Computed values

formula & space group & case & functional & remark & result & experimental value \\
\hline
ThNF & R-3m & +1.5% biaxial strain in the (0001) plane & PBEsol & - & lowest optical phonon frequency at Γ (imaginary shown as negative) 98.42 1/cm & - \\
Pd-Al compound PdAl & P2$_1$3, No. 198 & - & HSE06 & - & lowest optical phonon frequency at Γ (imaginary shown as negative) 126.7 1/cm & - \\
TiNbGaAl & Pmmm & +1% biaxial strain in the (100) plane & r2SCAN & - & lowest optical phonon frequency at Γ (imaginary shown as negative) 170.3 1/cm & - \\
AsPO4 & Cmcm & - & LDA & doubtful: it relaxed to a cell whose proportions differ from the given one's by over 8% & lowest optical phonon frequency at Γ (imaginary shown as negative) 27.43 1/cm & - \\
Ag-Al compound AgAl$_5$ & C2/m, No. 12 & - & PBEsol & - & lowest optical phonon frequency at Γ (imaginary shown as negative) 94.04 1/cm; EPC constant λ 0.492; electron mean free path λ (300 K) 11.74 nm & - \\
B$_3$NP$_2$ & Imm2, No. 44 & [001] axis strained uniaxially by +3.6% & PBEsol & - & lowest optical phonon frequency at Γ (imaginary shown as negative) 286.4 1/cm; average lattice thermal conductivity at 300 K 106.8 W m-1 K-1; average lattice thermal conductivity of the isotopically pure crystal at 300 K 112.1 W m-1 K-1 & - \\
ZnY3C & Pm-3m & - & MACE-MPA-0 (machine-learned potential) & - & lowest optical phonon frequency at Γ (imaginary shown as negative) 64.43 1/cm & - \\
Na$_2$ZnGeSeS$_3$ & Cm, No. 8 & - & r2SCAN & - & lowest optical phonon frequency at Γ (imaginary shown as negative) 77.73 1/cm; relative permittivity ε$_r$ (electronic contribution, averaged over directions) 4.776; orientationally averaged refractive index in the long-wavelength limit 2.185 & - \\
cadmium germanium phosphide chalcopyrite & - & biaxially strained by -3% in the (110) plane & MACE-MPA-0 (machine-learned potential) & - & lowest optical phonon frequency at Γ (imaginary shown as negative) 52.85 1/cm & - \\
LuZnAsO & R-3m, No. 166 & - & PBEsol & - & lowest optical phonon frequency at Γ (imaginary shown as negative) 65.59 1/cm & - \\
K2NiF4-type C2S & - & +2.4% strain along the [110] axis, no transverse cell relaxation & r2SCAN+D4 & - & lowest optical phonon frequency at Γ (imaginary shown as negative) 181.7 1/cm; relative permittivity ε$_r$ (electronic contribution, averaged over directions) 3.497; orientationally averaged refractive index in the long-wavelength limit 1.870 & unstrained Ca2SiO4 (larnite): refractive index 1.715 (at 589 nm, single tabulated value) \\
MnGaGe & P4/nmm & -3.6% biaxial strain in the (100) plane, other dimensions held & PBEsol & - & lowest optical phonon frequency at Γ (imaginary shown as negative) 104.2 1/cm & - \\
thallous nitrate (TlNO$_3$) & R3m, No. 160 & - & PBEsol & - & lowest optical phonon frequency at Γ (imaginary shown as negative) 77.60 1/cm; relative permittivity ε$_r$ (electronic contribution, averaged over directions) 3.266; orientationally averaged refractive index in the long-wavelength limit 1.807; n$_e$ − n$_o$ -0.321 & TlNO3 (orthorhombic, Pnma): refractive index 1.817 (at 589 nm) \\
ordered Mg$_{0.25}$Hg$_{0.25}$Zn$_{0.5}$S & P3m1, No. 156 & - & r2SCAN & - & lowest optical phonon frequency at Γ (imaginary shown as negative) 31.07 1/cm & - \\
Cu2Bi2O2SSe & P4mm & -2.4% uniaxial strain along [001] & MACE-MPA-0+D3(BJ) (machine-learned potential) & - & lowest optical phonon frequency at Γ (imaginary shown as negative) 52.89 1/cm & - \\
ordered Sc$_{0.8}$In$_{0.2}$N & I4/m, No. 87 & - & PBEsol & - & lowest optical phonon frequency at Γ (imaginary shown as negative) 166.0 1/cm; relative permittivity ε$_r$ (electronic contribution, averaged over directions) 10.03; average lattice thermal conductivity at 300 K 13.83 W m-1 K-1; κ$_L$ (⊥ c, 300 K) 13.34 W m-1 K-1; κ$_L$ along the c axis at 300 K 14.82 W m-1 K-1; average lattice thermal conductivity of the isotopically pure crystal at 300 K 13.85 W m-1 K-1 & - \\